Calculated properties

fcc gold by PBEsol, harmonic => PBEsol-calculated frequency of the lowest-lying cell-doubling phonon (negative for an unstable mode) 59 1/cm, PBEsol minimum phonon frequency ω_min (negative if imaginary, otherwise set to 0) 0 1/cm, ω_max (PBEsol phonons) 153 1/cm, mean vibrational frequency calculated with the PBEsol functional 89 1/cm, PBEsol first phonon gap edge ratio (upper/lower, 1 if gapless) 1, E_ZPE from PBEsol phonons 16.6 meV atom⁻¹